Computed values

[rev-vdW-DF2] subsurface B_i in Ru(10-10), most stable subsurface site at depths of 2.15 to 4.3 Å, 1.4 B per nm²: h_B above the clean-surface top atomic plane = -3.76 Å, nearest-neighbor B–Ru distance = 2.02 Å, Bader charge on B = -0.01 e
[rev-vdW-DF2] atomic B on the Rh(110) surface, 1.6 B atoms/nm², most stable site: h_B above the clean-surface top atomic plane = 0.35 Å, nearest-neighbor B–Rh distance = 1.99 Å, Bader charge on B = 0.31 e